Task: estimate the LDA on r²SCAN+rVV10 geometries result for an m-ZrO2 (010) slab in vacuum (P21/c, 6 cation layers) (at +3% biaxial strain, bare) (remark: not checked against measurements).
Answer: surface energy (mean of both faces, relative to the equally strained crystal) 1.94 J/m², formation energy from unstrained monoclinic (P21/c) bulk 656.6 meV per cation, energy of the equally strained parent crystal relative to the unstrained bulk monoclinic (P21/c) phase 82.1 meV per cation and absolute electrostatic potential energy difference between the vacuum regions on either side of the slab 0.00 eV

Q: What does PBEsol on r²SCAN+rVV10 geometries give for a free-standing (101) film of 8 cation layers cut from polar orthorhombic (Pca21) HfO2 (polar axis c, with 1 × (OH⁻ added on the positive face and H⁺ added on the negative face) per 36 Å² cell) (remark: not checked against measurements)?
A: The surface energy (mean of both faces, relative to the crystal and free H2O at 0 K) is 1.25 J/m², the E − E_ref (ref.: bulk monoclinic P21/c with isolated H2O at 0 K) is 414.6 meV per cation, the bulk energy of the parent phase with respect to monoclinic P21/c bulk is 60.0 meV per cation and the adsorption energy ΔE_ads of H2O on the bare slab, normalized per pair of surface charges added (negative if stabilizing) is -3.276 eV.

Task: estimate the r²SCAN+rVV10 result for an m-Hf0.5Zr0.5O2 (100) slab in vacuum (P21/c, 6 cation layers) (Hf and Zr in alternate planes, at +3% biaxial strain, bare) (remark: not checked against measurements).
Answer: surface energy (mean of both faces, relative to the equally strained crystal) 1.94 J/m², formation energy from unstrained monoclinic (P21/c) bulk 660.7 meV per cation, energy of the equally strained parent crystal relative to the unstrained bulk monoclinic (P21/c) phase 74.4 meV per cation and absolute electrostatic potential energy difference between the vacuum regions on either side of the slab 0.00 eV